DFT results

Crystal & System & Theory & Remark & BE(Ti 2p3/2) relative to E$_{vac}$ of the surface prior to adsorption (single-line experimental calibration) [eV] \\
\hline
hydroxylated anatase TiO$_2$(001) surface (4.7 terminal OH/nm²) & surface Ti atom (bonded to 6 O; 1.5 Å below the adsorbate-free surface's top heavy atom) beside the adsorbed product of the step O-Ti(OMe)3* + H2O → O-Ti(OH)(OMe)2* + MeOH (earlier: Ti(OMe)4 monomer binds at O-H and loses OMe as MeOH), coverage 0.78 per nm² & PBEsol ΔSCF on r²SCAN+rVV10 geometries & its lab check passed, but had no case like this; the real surface's full reconstruction is left out; its calibration, in a metal, may not carry over; the product may have lower forms; less sure for a transition metal in a compound & 463.06 \\